Calculated properties

According to r2SCAN, SrGa2Se4 (Cccm) has an explicit (electron-phonon) part of the temperature derivative of the energy gap at 300 K of -0.52 meV/K, a constant-volume zero-point band-gap renormalisation of -97 meV and an electron-phonon renormalization of the band gap at 300 K (fixed lattice) of -208 meV. At the r2SCAN level, cubic magnesium nitride shows a thermal-expansion term (dE_g/dT)_TE at 300 K of -0.14 meV/K, a zero-point lattice expansion (ZPLE) contribution to the band gap ZPR of -52 meV and a band gap shift at 300 K due to zero-point and thermal lattice expansion of -72 meV. At the r2SCAN level, germanium(II) oxide (Pca21) shows an explicit (electron-phonon) part of the temperature derivative of the energy gap at 300 K of -0.58 meV/K, a constant-volume zero-point band-gap renormalisation of -243 meV and an electron-phonon renormalization of the band gap at 300 K (fixed lattice) of -357 meV. At the r2SCAN level, orthorhombic perovskite yttrium scandate shows a temperature coefficient of the band gap at 300 K of -0.79 meV/K, a zero-point motion correction to the bandgap of -596 meV, a ΔEg at 300 K relative to the static-lattice gap of -723 meV, an Eg(300 K) − Eg(0 K) of -127 meV and a directionally averaged high-frequency permittivity of 4.30.